Calculated properties

adsorption system of NH2 on hydroxylated ZrO2(001) (monoclinic phase), 7.5 bridging OH nm^-2, adsorbed as the whole molecule, 0.93 per square nanometre
functional: HSE06-D3//r2SCAN+rVV10
remark: not checked against measurements
E_slab+ads − E_slab − E_ads,free: -0.90 eV

interstitial F at the Si-terminated NiSi2(111) ∥ Ta-terminated WC-prototype TaN(0001) coincidence interface, solute coverage 1 atom per 0.88 nm², 7:12 coincidence cell, 10.9° rotation, TaN strained -1% and -1%
functional: RPBE
remark: not checked against measurements; an idealized interface, with no sites tried inside the TaN
interstitial segregation energy from bulk NiSi2 at the lowest-energy segregation site (negative if exothermic): -1.63 eV

single Ti adatom on monolayer h-BN under 1.5% of biaxial tension
functional: transition-state theory on r2SCAN+rVV10
remark: this method missed its lab check on barriers
hop frequency per pathway in the easiest direction at 25 °C: 1.4e+09 s⁻¹
hop frequency per pathway in the easiest direction at 100 °C: 7.6e+09 s⁻¹
hop frequency per pathway in the easiest direction at 250 °C: 5.2e+10 s⁻¹
hop frequency per pathway in the easiest direction at 400 °C: 1.5e+11 s⁻¹

one adsorbed Ta atom on an Mg(0001) substrate
functional: transition-state theory on PBEsol with r2SCAN+rVV10's prefactor
remark: the same calculation in r2SCAN+rVV10 missed its lab check on barriers; only a scale, as the barrier is under 3 kT
hop frequency per pathway in the easiest direction at 25 °C: 1.4e+11 s⁻¹
hop frequency per pathway in the easiest direction at 100 °C: 2.2e+11 s⁻¹
hop frequency per pathway in the easiest direction at 250 °C: 3.7e+11 s⁻¹
hop frequency per pathway in the easiest direction at 400 °C: 4.9e+11 s⁻¹

amorphous In-Ga oxide (In:Ga = 1:1), Ga atom (bonded to 4 O; 2.55 Å from the defect) at interstitial H (charge -1; as a hydroxyl; nearest metals Ga at 2.3 Å, Ga at 2.6 Å, In at 2.6 Å, In at 2.9 Å and Ga at 3.1 Å)
functional: HSE06 on r2SCAN geometries
remark: such values missed their lab check; a learned potential made the glass; metals trap two of the electrons, and in HSE06 such forms are almost never as stable as charge +1; includes a lasting rearrangement of the glass
⁷¹Ga quadrupolar coupling constant C_Q: 14.6 MHz

metal-ferroelectric-metal stack of (111)-oriented Pca2_1 Hf0.5Zr0.5O2 and Pt(111) electrodes at zero bias, 6 cation planes thick, ordered alloy, fcc Pt strained to fit the film, abrupt single-domain model, polarization counted from cubic fluorite, with 1/2 O removed for each outermost cation at its top interface, at the top electrode
functional: PBEsol with a finer k-mesh on r2SCAN+rVV10 geometries
remark: the same calculation in r2SCAN+rVV10 missed its lab check; an electrode reconstructed; includes any change in the interface's bonding
n-type Schottky barrier for P away from the electrode relative to P toward it: -0.05 eV

monoclinic CoGe in C2/m, (010) surface orientation, in-plane transport direction orthogonal to [001], no grain boundaries, purely diffuse surface scattering
functional: r2SCAN + a Boltzmann size-effect model
remark: not checked against measurements; its bulk resistivity comes from a calculation that missed its lab check
295 K resistivity of a square nanowire, 5 nm × 5 nm cross-section: 143 μΩ cm
295 K resistivity of a square nanowire, 10 nm × 10 nm cross-section: 95.0 μΩ cm
295 K resistivity of a square nanowire, 20 nm × 20 nm cross-section: 71.1 μΩ cm

low-density SiO2 glass, reaction Si-O + H2 → Si-H + H-O of one molecule with one Si-O bond, scissile bond of 1.64 Å chosen to give a low-energy product, attacked Si center 4-fold coordinated by O, departing O 2-fold by Si with a bond angle of 134°
functional: r2SCAN+rVV10
remark: this method missed its lab check on reaction energies; the glass is a bond-switching model
reaction free energy (25 °C, 1 bar of each gas): 0.97 eV
reaction free energy (400 °C, 1 bar of each gas): 1.43 eV
reaction free energy (900 °C, 1 bar of each gas): 2.04 eV

Cu on the Mo site at the coincidence interface between the (110) face of tetragonal MoSi2 and two graphene layers, one solute in every 0.71 nm², 4:13 surface cells coincident, 13.9° twist, graphene lattice strained by 2.1% and 1.8%
functional: rev-vdW-DF2
remark: not checked against measurements; an idealized interface, with no sites tried inside the graphene
E_seg at the most stable segregation site, relative to a substitutional site in bulk MoSi2 (negative if bound): -2.68 eV

gaseous GaCl(OEt), name: chloro(ethoxo)gallium
functional: G0W0@ωB97X-D3(BJ)//ωB97X-D3(BJ)
remark: not checked against measurements
ionisation energy of occupied level 13, counted from the highest, degenerate levels grouped: 16.0 eV
ionisation energy of occupied level 14, counted from the highest, degenerate levels grouped: 16.7 eV
ionisation energy of occupied level 15, counted from the highest, degenerate levels grouped: 20.6 eV
ionisation energy of occupied level 16, counted from the highest, degenerate levels grouped: 24.2 eV
ionisation energy of occupied level 17, counted from the highest, degenerate levels grouped: 24.5 eV
ionisation energy of occupied level 18, counted from the highest, degenerate levels grouped: 24.7 eV

(111)-oriented polar orthorhombic Hf0.5Zr0.5O2 (space group Pca2_1) between short-circuited (0001)-oriented ruthenium electrodes, 6 cation planes thick, ordered alloy, hcp Ru strained to fit the film, abrupt single-domain model, polarization counted from cubic fluorite, with Mo in place of the metal of the electrode's first plane at its top interface
functional: LDA on r2SCAN+rVV10 geometries
remark: not checked against measurements
difference in electron barrier height averaged over both contacts (upward minus downward polarisation): -0.07 eV
Eup − E_down per unit area: 0.05 J/m²

Si(110):H (1 H per top Si), etch step (*Si)(*SiH)2Si(OCH3) + H2O(g) → (*Si)(*SiH)Si(OCH3)(OH) + *SiH2 (H2O breaking the Si-Si chain bond), in-plane cell area of 1.25 nm²
functional: transition-state theory on rev-vdW-DF2//r2SCAN+rVV10
remark: r2SCAN+rVV10 missed its lab check on barriers
log10 of the reaction rate per free site in s⁻¹ from the gas phase at 1 Torr and 25 °C: -26.6
log10 of the reaction rate per free site in s⁻¹ from the gas phase at 1 Torr and 250 °C: -14.2
log10 of the reaction rate per free site in s⁻¹ from the gas phase at 1 Torr and 600 °C: -7.5
log10 of the forward rate constant (s⁻¹) at 25 °C, starting from the adsorbed reactant: -19.7

layered hexagonal AlN co-doped with 25 cat% Mg and 12.5 cat% V, held flat, stress-free, Al30Mg12V6N48 SQS supercell, one configuration
functional: r2SCAN+rVV10
volume per cation site: 20.42 Å^3
c/a axial ratio: 1.244

amorphous In-Zn-O with In:Zn = 5:1, interstitial H (charge -1; with two electrons trapped on metals)
functional: r2SCAN meta-GGA
remark: not checked against measurements; a learned potential made the glass; with the core hole its sign may differ; most sites may ionize in a larger cell; some sites aren't minima in HSE06; most sites include a lasting rearrangement of the glass; most sites are probably less stable than at charge +1
spread (1σ) of the initial-state O 1s BE shift among 29 sites, each the average over O within 4 Å of the defect not in hydroxyls, relative to the same atoms in the defect-free structure: 0.09 eV

an O vacancy with added NH near the interface of amorphous Al2O3 on β-Ga2O3(-201), 1.1 Å into the amorphous Al2O3 from interface 1
functional: HSE06 hybrid DFT
remark: one site in one model; the passivant doesn't stay bonded at the defect; its depth differs with its charge
net magnetic moment (spin only) in charge state +2: 0.00 μ_B

one In atom on suspended monolayer 1H-MoS2 where the two S atoms of one column are both exchanged for O, at the saddle point for penetration through the sheet
functional: r2SCAN+rVV10
out-of-plane distance from the centre plane of the sheet: 0.00 Å
net Bader charge of In: 0.97 e
Hirshfeld-partitioned spin magnetization on In: 0.04 μ_B
total magnetic moment: 1 μ_B
distance of closest approach between In and O atoms: 2.08 Å
distance of closest approach between In and Mo atoms: 2.43 Å